Calculated properties

We ran G0W0@ωB97X-D3(BJ)//ωB97X-D3(BJ) on gaseous As(NHMe)3 (name: tris(methylamino)arsine) (remark: not checked against measurements) and found that its binding energy of occupied level 16, counted from the highest, with levels of like energy grouped is 21.4 eV, its binding energy of occupied level 17, counted from the highest, with levels of like energy grouped is 22.1 eV, its binding energy of occupied level 18, counted from the highest, with levels of like energy grouped is 26.7 eV and its binding energy of occupied level 19, counted from the highest, with levels of like energy grouped is 27.7 eV.